First-principles data

Compound, Space group, System, Method, Remark, Result
monoclinic hafnia, -, "H_i–Sc_Hf complex, charge -1, spin 1/2, about C1 symmetry, nucleus: Hf with 7 O at 2.04 to 2.26 Å, 5.79 Å from the atom with the most spin", HSE, this charge is never the stable one, spin density integrated over the atom's Voronoi cell 0.011 electrons; l = 0 projected spin population in the atom's PAW sphere 0.001 electrons; integrated d spin density inside the atomic PAW sphere 0.011 electrons
4H-silicon carbide, -, "complex formed by a vanadium atom occupying a Si lattice site and a S atom occupying a C lattice site, 4H polytype, charge +2, spin 1/2, on the quasi-cubic site of C and the quasi-cubic site of Si, about Cs symmetry, nucleus: Si with 4 C at 1.87 to 1.90 Å, 3.19 Å from the atom with the most spin, mean of 2 alike", PBEsol on HSE06 geometries, -, spin density integrated over the atom's Voronoi cell 0.004 electrons
zircon-type ZrSiO4, -, "P_Si–N_O complex, charge -1, spin 1/2, about C1 symmetry, nucleus: Si with 4 O at 1.61 to 1.63 Å, 3.68 Å from the atom with the most spin", HSE, this charge is never the stable one, spin density integrated over the atom's Voronoi cell 0.005 electrons; p-orbital spin population in the atom's PAW sphere 0.002 electrons; integrated d spin density inside the atomic PAW sphere 0.002 electrons
ordered Hf0.5Zr0.5O2, Pc, "W_Hf center, polar orthorhombic phase, Hf and Zr in alternate (001) planes, charge -2, spin 1, about C1 symmetry, nucleus: W with 6 O at 2.07 to 2.28 Å and 1 Zr at 2.87 Å, part of the defect and with the most spin", DD-PBE0 on HSE06 geometries, this charge is never the stable one, spin density integrated over the atom's Voronoi cell 1.581 electrons
hexagonal lanthana, -, "Y_La–Hf_La complex, charge 0, spin 1/2, about C1 symmetry, nucleus: La with 7 O at 2.34 to 2.67 Å, 6.59 Å from the atom with the most spin", DD-PBE0 on HSE06 geometries, -, spin density integrated over the atom's Voronoi cell 0.005 electrons
zinc-blende GaP, F-43m, "Nb on Ga's site, charge +1, spin 1/2, about D2d symmetry, nucleus: P with 4 Ga at 2.35 to 2.36 Å, 5.96 Å from the atom with the most spin, mean of 8 alike", HSE, -, spin density integrated over the atom's Voronoi cell 0.003 electrons; p-orbital spin population in the atom's PAW sphere 0.001 electrons
zinc-blende Si0.5Ge0.5, -, "Y_Si center, an ordered alloy, charge 0, spin 1/2, about Cs symmetry, nucleus: Ge with 4 Si at 2.40 to 2.42 Å, 3.24 Å from the atom with the most spin", DD-PBE0 on HSE06 geometries, sensitive to the k-mesh, spin density integrated over the atom's Voronoi cell 0.020 electrons
tetragonal HfSiO4 (hafnium orthosilicate), I41/amd, "Ti_Hf–P_Si complex, charge -1, spin 1, about Cs symmetry, nucleus: Si with 4 O at 1.60 to 1.63 Å, 3.51 Å from the atom with the most spin", DD-PBE0 on HSE06 geometries, -, spin density integrated over the atom's Voronoi cell 0.004 electrons
m-zirconium dioxide, -, "Sr_Zr–Cl_O complex, charge -2, spin 1/2, on the O site with 3 Zr at a mean 2.09 Å, about C1 symmetry, nucleus: Zr with 7 O at 2.05 to 2.27 Å, 5.57 Å from the atom with the most spin", HSE, -, spin density integrated over the atom's Voronoi cell 0.004 electrons; l = 0 projected spin population in the atom's PAW sphere 0.001 electrons; integrated d spin density inside the atomic PAW sphere 0.003 electrons
Si (silicon), -, "Se_Si–In_Si complex, charge 0, spin 1/2, about C3v symmetry, nucleus: Si with 4 Si at 2.36 Å, 4.49 Å from the atom with the most spin, mean of 3 alike", DD-PBE0 on HSE06 geometries, probably depends on the cell's size, spin density integrated over the atom's Voronoi cell 0.001 electrons